Simulation summary

| Formula | Space group | System | Theory | Result |
|---|---|---|---|---|
| Cd5STe4 | Cm | - | PW91 | calculated band gap 0.4 eV |
| WCuAl4 | Cmme | Li substituting for Cu, 1 in 6 | PBEsol | substitution energy 0.4 eV |